Calculated properties

HSE06 on r2SCAN geometries predicts that a Zn atom (bonded to 4 O; 3.13 Å from the defect) at an O vacancy holding one H (charge -1; as H on metal; the missing O was bonded to 1 Ga and 2 Zn; nearest metals Ga at 1.6 Å, Zn at 1.7 Å, Zn at 2.3 Å, Zn at 3.1 Å and Zn at 3.2 Å) in amorphous In-Ga-Zn oxide (In:Ga:Zn = 1:1:4) (remark: such values missed their lab check; a learned potential made the glass; metals trap two of the electrons, and in HSE06 such forms are almost never as stable as charge +1) has a C_Q (e²qQ/h) of ⁶⁷Zn of 44.5 MHz.
LAK on r2SCAN geometries gives a Zn atom (bonded to 4 O; 2.66 Å from the defect) at interstitial H (charge -1; as H on metal; nearest metals In at 1.8 Å, Zn at 2.7 Å, In at 2.8 Å, Zn at 2.9 Å and Zn at 2.9 Å) in amorphous In-Zn mixed oxide with a molar In-to-Zn ratio of 1:5 (remark: such values missed their lab check; a learned potential made the glass; usually not the lowest form at this charge; includes a lasting rearrangement of the glass) a C_Q (e²qQ/h) of ⁶⁷Zn of -21.3 MHz.
LAK on r2SCAN geometries predicts that a Zn atom (bonded to 4 O and 1 H; to 4 O without the defect; 2.19 Å from the defect) at interstitial H (charge -1; as H on metal; nearest metals Ga at 1.6 Å, Zn at 2.2 Å, Ga at 2.5 Å, Zn at 2.9 Å and Zn at 3.0 Å) in amorphous Ga-Zn oxide (Ga:Zn = 1:1) (remark: such values missed their lab check; a learned potential made the glass; usually not the lowest form at this charge) has a C_Q (e²qQ/h) of ⁶⁷Zn of -19.0 MHz.
LAK on r2SCAN geometries predicts that a Zn atom (bonded to 4 O at 1.93 to 2.02 Å) in amorphous In-Ga-Zn oxide (In:Ga:Zn = 1:3:6) (defect-free, quenched sample 6) (remark: such values missed their lab check; a learned potential made the glass; the sign means little, as η is near 1) has a C_Q (e²qQ/h) of ⁶⁷Zn of 15.6 MHz.
LAK on r2SCAN geometries gives a Zn atom (bonded to 4 O; 3.51 Å from the defect) at an O vacancy holding two H (charge 0; as two H on metals; the missing O was bonded to 4 Zn; nearest metals Zn at 1.6 Å, Zn at 2.1 Å, Zn at 2.1 Å, Zn at 2.7 Å and Zn at 3.5 Å) in amorphous Ga-Zn mixed oxide with a molar Ga-to-Zn ratio of 1:5 (remark: such values missed their lab check; a learned potential made the glass; includes a lasting rearrangement of the glass) a C_Q (e²qQ/h) of ⁶⁷Zn of 18.7 MHz.
HSE06 on r2SCAN geometries predicts that a Zn atom (bonded to 4 O; 3.91 Å from the defect) at an O vacancy holding one H (charge +1; as H on metal; the missing O was bonded to 1 In and 3 Zn; nearest metals In at 1.8 Å, Zn at 2.1 Å, Zn at 2.2 Å, Zn at 2.2 Å and In at 3.3 Å) in amorphous In-Zn mixed oxide with a molar In-to-Zn ratio of 1:3 (remark: such values missed their lab check; a learned potential made the glass) has a C_Q (e²qQ/h) of ⁶⁷Zn of 16.6 MHz.
LAK on r2SCAN geometries gives a Zn atom (bonded to 3 O; to 4 O without the defect; 3.94 Å from the defect) at an O vacancy (charge +2; the missing O was bonded to 3 Zn; nearest metals Zn at 2.1 Å, Zn at 2.7 Å, Zn at 2.7 Å, Ga at 3.2 Å and Zn at 3.3 Å) in amorphous Ga-Zn mixed oxide with a molar Ga-to-Zn ratio of 1:2 (remark: such values missed their lab check; a learned potential made the glass; includes a lasting rearrangement of the glass) a C_Q (e²qQ/h) of ⁶⁷Zn of 48.5 MHz.
LAK on r2SCAN geometries predicts that a Zn atom (bonded to 4 O; 3.57 Å from the defect) at an O vacancy holding one H (charge +1; as H on metal; the missing O was bonded to 1 In and 3 Zn; nearest metals Zn at 1.7 Å, In at 1.9 Å, Zn at 2.2 Å, Zn at 2.7 Å and In at 3.3 Å) in amorphous In-Zn oxide (In:Zn = 1:2) (remark: such values missed their lab check; a learned potential made the glass) has a C_Q (e²qQ/h) of ⁶⁷Zn of -18.6 MHz.
r2SCAN with semicore states gives a Zn atom (bonded to 4 O at 1.93 to 2.16 Å) in a-In–Ga–Zn–O with cation ratio In:Ga:Zn = 3:2:1 (pristine, quenched model 6) (remark: such values missed their lab check; a learned potential made the glass) a C_Q (e²qQ/h) of ⁶⁷Zn of 30.3 MHz.
DFT-r2SCAN gives a Zn atom (bonded to 4 O and 1 H; to 4 O without the defect; 2.03 Å from the defect) at two interstitial H from a split H2 (charge 0; as one H on metal and a hydroxyl; the metals nearest to either H are Zn at 1.7 Å, Zn at 2.0 Å, In at 2.5 Å, In at 2.6 Å and In at 2.6 Å) in a-In–Ga–Zn–O with cation ratio In:Ga:Zn = 5:1:3 (remark: such values missed their lab check; a learned potential made the glass) a C_Q (e²qQ/h) of ⁶⁷Zn of 14.6 MHz and an EFG asymmetry parameter η of 0.75.
LAK on r2SCAN geometries gives a Zn atom (bonded to 4 O and 1 H; to 5 O without the defect; 1.93 Å from the defect) at interstitial H (charge -1; as H on metal; nearest metals Zn at 1.7 Å, Zn at 1.9 Å, In at 2.3 Å, Zn at 2.5 Å and Zn at 3.1 Å) in a-In–Ga–Zn–O with cation ratio In:Ga:Zn = 5:1:6 (remark: such values missed their lab check; a learned potential made the glass; usually not the lowest form at this charge; includes a lasting rearrangement of the glass) a C_Q (e²qQ/h) of ⁶⁷Zn of -34.4 MHz.
LAK on r2SCAN geometries predicts that a Zn atom (bonded to 3 O and 1 H; to 4 O without the defect; 1.69 Å from the defect) at an O vacancy holding one H (charge +1; as H on metal; the missing O was bonded to 2 Ga and 1 Zn; nearest metals Zn at 1.7 Å, Ga at 1.8 Å, Ga at 3.1 Å, Ga at 3.3 Å and Ga at 3.3 Å) in amorphous Ga-Zn mixed oxide with a molar Ga-to-Zn ratio of 2:1 (remark: such values missed their lab check; a learned potential made the glass; the sign means little, as η is near 1) has a C_Q (e²qQ/h) of ⁶⁷Zn of 12.0 MHz.
DFT-r2SCAN predicts that a Zn atom (bonded to 3 O; to 4 O without the defect; 2.49 Å from the defect) at an O vacancy (charge 0; the missing O was bonded to 3 In and 1 Zn; nearest metals In at 1.9 Å, In at 2.2 Å, Zn at 2.5 Å, In at 2.6 Å and Ga at 3.2 Å) in a-In–Ga–Zn–O with cation ratio In:Ga:Zn = 4:1:1 (remark: such values missed their lab check; a learned potential made the glass) has a C_Q (e²qQ/h) of ⁶⁷Zn of 53.9 MHz and an EFG asymmetry parameter η of 0.28.
LAK on r2SCAN geometries gives a Zn atom (bonded to 4 O; 2.48 Å from the defect) at interstitial H (charge -1; as H on metal; nearest metals Zn at 1.8 Å, Zn at 1.8 Å, Zn at 2.5 Å, Zn at 2.7 Å and In at 3.0 Å) in amorphous In-Ga-Zn oxide (In:Ga:Zn = 1:1:2) (remark: such values missed their lab check; a learned potential made the glass; usually not the lowest form at this charge) a C_Q (e²qQ/h) of ⁶⁷Zn of -22.1 MHz.
r2SCAN with semicore states predicts that a Zn atom (bonded to 4 O at 1.88 to 2.03 Å) in amorphous In-Ga-Zn oxide (In:Ga:Zn = 2:1:3) (defect-free, quenched sample 6) (remark: such values missed their lab check; a learned potential made the glass) has a C_Q (e²qQ/h) of ⁶⁷Zn of 20.6 MHz.
DFT-r2SCAN predicts that a Zn atom (bonded to 4 O; 3.00 Å from the defect) at interstitial H (charge -1; as a hydroxyl; nearest metals In at 2.4 Å, In at 2.5 Å, Zn at 2.6 Å, In at 2.7 Å and In at 2.8 Å) in amorphous In-Zn mixed oxide with a molar In-to-Zn ratio of 2:1 (remark: such values missed their lab check; a learned potential made the glass; it may ionize in a larger cell; metals trap two of the electrons, and in HSE06 such forms are almost never as stable as charge +1; includes a lasting rearrangement of the glass; the sign means little, as η is near 1) has a C_Q (e²qQ/h) of ⁶⁷Zn of 21.2 MHz and an EFG asymmetry parameter η of 0.91.
HSE06 on r2SCAN geometries predicts that a Zn atom (bonded to 5 O; 2.84 Å from the defect) at an O vacancy (charge 0; the missing O was bonded to 2 Ga and 1 Zn; nearest metals Ga at 1.3 Å, Zn at 1.9 Å, Ga at 2.7 Å, Zn at 2.8 Å and In at 3.4 Å) in a-In–Ga–Zn–O with cation ratio In:Ga:Zn = 2:1:2 (remark: such values missed their lab check; a learned potential made the glass; includes a lasting rearrangement of the glass) has a C_Q (e²qQ/h) of ⁶⁷Zn of 23.5 MHz.
LAK on r2SCAN geometries gives a Zn atom (bonded to 4 O at 1.94 to 2.04 Å) in amorphous In-Zn oxide (In:Zn = 5:1) (defect-free, quenched sample 5) (remark: such values missed their lab check; a learned potential made the glass; the sign means little, as η is near 1) a C_Q (e²qQ/h) of ⁶⁷Zn of 15.3 MHz.
LAK on r2SCAN geometries gives a Zn atom (bonded to 4 O; to 5 O without the defect; 3.13 Å from the defect) at an O vacancy holding one H (charge -1; as H on metal; the missing O was bonded to 3 In and 1 Zn; nearest metals Zn at 2.1 Å, In at 2.3 Å, In at 2.5 Å, In at 2.5 Å and In at 2.8 Å) in amorphous InGaZnO4 with a low mass density of 5.53 g cm⁻³ (remark: such values missed their lab check; a learned potential made the glass; it may ionize in a larger cell; metals trap two of the electrons, and in HSE06 such forms are almost never as stable as charge +1) a C_Q (e²qQ/h) of ⁶⁷Zn of -16.8 MHz.
LAK on r2SCAN geometries predicts that a Zn atom (bonded to 4 O; 2.46 Å from the defect) at interstitial H (charge -1; as H on metal; nearest metals Zn at 1.7 Å, Ga at 1.7 Å, Zn at 2.5 Å, Ga at 2.9 Å and Ga at 3.1 Å) in amorphous Ga-Zn mixed oxide with a molar Ga-to-Zn ratio of 5:1 (remark: such values missed their lab check; a learned potential made the glass; usually not the lowest form at this charge) has a C_Q (e²qQ/h) of ⁶⁷Zn of 17.0 MHz.